Within r²SCAN, monoclinic Mn2Te3 (P2_1/m) is found to have a plasma frequency of 2.58 eV, a rms Fermi velocity of 4.09 ×10⁵ m/s, a resistivity times mean free path of 32.8 ×10⁻¹⁶ Ω m², a lowest plasma frequency of 2.38 eV, a highest plasma frequency of 2.74 eV and a resistivity times mean free path along best axis of 29.7 ×10⁻¹⁶ Ω m².
tetragonal CaZr2Ir3 (P4/mmm) was studied in r²SCAN, where its plasma frequency equals 4.41 eV, its rms Fermi velocity equals 5.20 ×10⁵ m/s, its resistivity times mean free path equals 14.7 ×10⁻¹⁶ Ω m², its lowest plasma frequency equals 3.43 eV, its highest plasma frequency equals 5.91 eV and its resistivity times mean free path along best axis equals 9.44 ×10⁻¹⁶ Ω m².
Within r²SCAN, tetragonal Mg2Ru2Ge (P4/mbm) is found to have a plasma frequency of 3.45 eV, a rms Fermi velocity of 4.25 ×10⁵ m/s, a resistivity times mean free path of 19.5 ×10⁻¹⁶ Ω m², a lowest plasma frequency of 3.00 eV, a highest plasma frequency of 4.20 eV and a resistivity times mean free path along best axis of 16.0 ×10⁻¹⁶ Ω m².
Within r2SCAN+rVV10, RbScAu2Sb2 (P-3m1) is found to have a plasma frequency of 2.51 eV, a rms Fermi velocity of 5.15 ×10⁵ m/s, a resistivity times mean free path of 46.7 ×10⁻¹⁶ Ω m², a lowest plasma frequency of 0.37 eV, a highest plasma frequency of 3.07 eV and a resistivity times mean free path along best axis of 31.6 ×10⁻¹⁶ Ω m².
Within r²SCAN, monoclinic Mg2Ni2Ge3 (C2/m) is found to have a plasma frequency of 5.41 eV, a rms Fermi velocity of 7.10 ×10⁵ m/s, a resistivity times mean free path of 12.7 ×10⁻¹⁶ Ω m², a lowest plasma frequency of 5.33 eV, a highest plasma frequency of 5.50 eV and a resistivity times mean free path along best axis of 12.1 ×10⁻¹⁶ Ω m².
ScPtZn4 (P6/mmm) was studied in r²SCAN, where its plasma frequency equals 5.02 eV, its rms Fermi velocity equals 6.04 ×10⁵ m/s, its resistivity times mean free path equals 13.0 ×10⁻¹⁶ Ω m², its lowest plasma frequency equals 4.95 eV, its highest plasma frequency equals 5.15 eV and its resistivity times mean free path along best axis equals 12.7 ×10⁻¹⁶ Ω m².
tetragonal Ni3RuAl4 (P4/mmm) was studied in r²SCAN, where its plasma frequency equals 5.31 eV, its rms Fermi velocity equals 5.79 ×10⁵ m/s, its resistivity times mean free path equals 11.2 ×10⁻¹⁶ Ω m², its lowest plasma frequency equals 3.48 eV, its highest plasma frequency equals 6.02 eV and its resistivity times mean free path along best axis equals 8.73 ×10⁻¹⁶ Ω m².
rhombohedral La3Ir7Zn2 (R-3m) was studied in r²SCAN, where its plasma frequency equals 1.92 eV, its rms Fermi velocity equals 2.66 ×10⁵ m/s, its resistivity times mean free path equals 38.1 ×10⁻¹⁶ Ω m², its lowest plasma frequency equals 1.91 eV, its highest plasma frequency equals 1.92 eV and its resistivity times mean free path along best axis equals 35.9 ×10⁻¹⁶ Ω m².
orthorhombic Ba4BiBr3 (Cmmm) was studied in r2SCAN+rVV10, where its plasma frequency equals 3.07 eV, its rms Fermi velocity equals 5.30 ×10⁵ m/s, its resistivity times mean free path equals 29.1 ×10⁻¹⁶ Ω m², its lowest plasma frequency equals 2.73 eV, its highest plasma frequency equals 3.42 eV and its resistivity times mean free path along best axis equals 23.8 ×10⁻¹⁶ Ω m².
Within r²SCAN, tetragonal La2CuZnAs2O2 (P-4m2) is found to have a plasma frequency of 2.62 eV, a rms Fermi velocity of 4.32 ×10⁵ m/s, a resistivity times mean free path of 32.2 ×10⁻¹⁶ Ω m², a lowest plasma frequency of 1.11 eV, a highest plasma frequency of 3.11 eV and a resistivity times mean free path along best axis of 23.2 ×10⁻¹⁶ Ω m².
orthorhombic YHfGa3 (Cmcm) was studied in r²SCAN, where its plasma frequency equals 3.44 eV, its rms Fermi velocity equals 4.95 ×10⁵ m/s, its resistivity times mean free path equals 21.3 ×10⁻¹⁶ Ω m², its lowest plasma frequency equals 2.05 eV, its highest plasma frequency equals 4.42 eV and its resistivity times mean free path along best axis equals 12.8 ×10⁻¹⁶ Ω m².
Sc2Ir3Ge (R-3m) was studied in r²SCAN, where its plasma frequency equals 4.04 eV, its rms Fermi velocity equals 4.05 ×10⁵ m/s, its resistivity times mean free path equals 13.1 ×10⁻¹⁶ Ω m², its lowest plasma frequency equals 3.25 eV, its highest plasma frequency equals 5.28 eV and its resistivity times mean free path along best axis equals 8.21 ×10⁻¹⁶ Ω m².
Within r²SCAN, TaW4 (I4/m) is found to have a plasma frequency of 6.59 eV, a rms Fermi velocity of 8.71 ×10⁵ m/s, a resistivity times mean free path of 10.6 ×10⁻¹⁶ Ω m², a lowest plasma frequency of 6.55 eV, a highest plasma frequency of 6.66 eV and a resistivity times mean free path along best axis of 10.4 ×10⁻¹⁶ Ω m².
Within r²SCAN, orthorhombic BaRh2Al5 (Immm) is found to have a plasma frequency of 4.56 eV, a rms Fermi velocity of 6.08 ×10⁵ m/s, a resistivity times mean free path of 14.8 ×10⁻¹⁶ Ω m², a lowest plasma frequency of 3.73 eV, a highest plasma frequency of 5.76 eV and a resistivity times mean free path along best axis of 9.51 ×10⁻¹⁶ Ω m².
monoclinic Mg2Pt2Al (C2/c) was studied in r²SCAN, where its plasma frequency equals 3.81 eV, its rms Fermi velocity equals 6.55 ×10⁵ m/s, its resistivity times mean free path equals 24.4 ×10⁻¹⁶ Ω m², its lowest plasma frequency equals 3.08 eV, its highest plasma frequency equals 4.92 eV and its resistivity times mean free path along best axis equals 16.4 ×10⁻¹⁶ Ω m².
orthorhombic SrNi2Ga3 (Cmcm) was studied in r²SCAN, where its plasma frequency equals 3.53 eV, its rms Fermi velocity equals 4.17 ×10⁵ m/s, its resistivity times mean free path equals 18.2 ×10⁻¹⁶ Ω m², its lowest plasma frequency equals 3.36 eV, its highest plasma frequency equals 3.66 eV and its resistivity times mean free path along best axis equals 16.9 ×10⁻¹⁶ Ω m².